Computed values

1. GeSi4O10 [Cm], sulfur atom occupying an oxygen lattice site (site 3 of 7), sublattice concentration 1/20: GGA-PBEsol ΔE_sub 3.44 eV
2. stannite Cu2HgSiTe4 [I-42m], Ga substituting for Cu, 1 in 8: DFT-LDA (remark: doubtful: it includes the strain energy of another functional's geometry) ΔE_sub 1.07 eV
3. BiGa4Au3Sr2 [C222], zinc atom occupying a gold lattice site (5-fold site), sublattice concentration 1/9: r2SCAN meta-GGA ΔE_sub 0.76 eV
4. Au6BaSi8 [R-3], gallium atom occupying a silicon lattice site (6-fold site), sublattice concentration 1/16: r2SCAN meta-GGA ΔE_sub 0.03 eV
5. double perovskite LaMgNaTeO6, cesium atom occupying a sodium lattice site, sublattice concentration 1/4: HSE06 hybrid DFT (remark: doubtful: it includes the strain energy of another functional's geometry) ΔE_sub 1.30 eV
6. Al5InP3Sb3 [P3m1], lead atom occupying an indium lattice site, sublattice concentration 1/4: mBEEF (remark: doubtful: it includes the strain energy of another functional's geometry) ΔE_sub 0.99 eV
7. ZrCaSi2O7 [C2], aluminum atom occupying a silicon lattice site, sublattice concentration 1/6: r2SCAN meta-GGA ΔE_sub 2.54 eV
8. InSb2S4F, magnesium atom occupying an antimony lattice site (5-fold site) in a sheet, sublattice concentration 1/8: r2SCAN meta-GGA ΔE_sub -1.53 eV
9. InNi4Pd [F-43m], aluminum atom occupying an indium lattice site, sublattice concentration 1/4: MS-B86bl (remark: doubtful: it includes the strain energy of another functional's geometry) ΔE_sub -0.83 eV
10. Al4PAs3 [P3m1], sulfur atom occupying an arsenic lattice site (site 2 of 3), sublattice concentration 1/12: r2SCAN meta-GGA ΔE_sub 0.51 eV
11. MgRuIrGe [F-43m], Li substituting for Mg, 1 in 8: TM (remark: doubtful: it includes the strain energy of another functional's geometry) ΔE_sub 0.28 eV
12. trirutile VTa2O6, platinum atom occupying a tantalum lattice site, sublattice concentration 1/8: vdW-DF2 (remark: not the ground state; doubtful: it includes the strain energy of another functional's geometry) ΔE_sub 6.88 eV
13. GaZn3Ag4Ba2 [C222], platinum atom occupying a silver lattice site (site 1 of 3), sublattice concentration 1/12: GGA-PBEsol ΔE_sub -0.93 eV
14. PbZrSr2O6 [P2_1/c], lanthanum atom occupying a zirconium lattice site, sublattice concentration 1/4: r2SCAN meta-GGA ΔE_sub 4.20 eV
15. Cu2SrSiS4 [I-42m], bismuth atom occupying a silicon lattice site, sublattice concentration 1/4: GGA-PBEsol ΔE_sub 3.11 eV
16. B2 GaCo, rhodium atom occupying a gallium lattice site, sublattice concentration 1/16: vdW-DF2 (remark: doubtful: it includes the strain energy of another functional's geometry) ΔE_sub 0.20 eV
17. TaNb2VO8 [P2/m], iron atom occupying a niobium lattice site, sublattice concentration 1/4: r2SCAN meta-GGA ΔE_sub 1.94 eV
18. AlZr3N2 [P6_3/mmc], oxygen atom occupying a nitrogen lattice site, sublattice concentration 1/12: DFT-LDA (remark: doubtful: it includes the strain energy of another functional's geometry) ΔE_sub -1.68 eV
19. D022 Al3Ti, mercury atom occupying an aluminum lattice site (site 1 of 2), sublattice concentration 1/27: mBEEF (remark: doubtful: it includes the strain energy of another functional's geometry) ΔE_sub 1.08 eV
20. full-Heusler SnNi2Hf [Fm-3m], titanium atom occupying a hafnium lattice site, sublattice concentration 1/8: r2SCAN meta-GGA ΔE_sub 0.23 eV
21. HfCo2Si2 [I4/mmm], germanium atom occupying a cobalt lattice site, sublattice concentration 1/10: r2SCAN meta-GGA ΔE_sub 2.67 eV
22. AgNiCo2 [P4/mmm], iron atom occupying a nickel lattice site, sublattice concentration 1/8: GGA-PBEsol ΔE_sub -0.04 eV
23. AlInZnZr [Pmmm], silver atom occupying an indium lattice site, sublattice concentration 1/8: r2SCAN+rVV10 ΔE_sub 0.07 eV
24. SnCa2O4 [Pbam], gold atom occupying a tin lattice site, sublattice concentration 1/4: PET-OMat-S (machine-learned potential) ΔE_sub 5.38 eV
25. Pb3SSeTe [P3m1], bismuth atom occupying a selenium lattice site (site 2 of 2), sublattice concentration 1/6: r2SCAN meta-GGA (remark: doubtful) ΔE_sub 2.25 eV
26. La2Au4Ga3Al [C222], Ag substituting for Au (site 2 of 3), 1 in 12: TM (remark: doubtful: it includes the strain energy of another functional's geometry) ΔE_sub 0.55 eV
27. Mo2NbTa4C7 [Cm], chromium atom occupying a molybdenum lattice site (site 1 of 2), sublattice concentration 1/6: HSE06 hybrid DFT (remark: doubtful: the cell isn't fully relaxed) ΔE_sub -0.13 eV
28. NiAs-type CuSn [P6_3/mmc], nickel atom occupying a copper lattice site, sublattice concentration 1/16: MACE-MPA-0 (machine-learned potential) ΔE_sub -0.50 eV
29. WBaO4 [P2_1/m], sulfur atom occupying an oxygen lattice site (site 2 of 3), sublattice concentration 1/16: revTPSS (remark: doubtful: it includes the strain energy of another functional's geometry) ΔE_sub 2.48 eV
30. tetragonal TlS [I4/mcm], zinc atom occupying a thallium lattice site (4-fold site), sublattice concentration 1/16: optB88-vdW (remark: doubtful: it includes the strain energy of another functional's geometry) ΔE_sub -0.82 eV
31. TiCrAgS4 [I2_12_12_1], tellurium atom occupying a sulfur lattice site (next to 1 Ag, 2 Cr and 1 Ti), sublattice concentration 1/16: SevenNet-0 (machine-learned potential) (remark: doubtful) ΔE_sub 0.85 eV
32. Al9Co2Sr [P6/mmm], gold atom occupying a cobalt lattice site, sublattice concentration 1/4: AM05 (remark: doubtful: it includes the strain energy of another functional's geometry) ΔE_sub 1.88 eV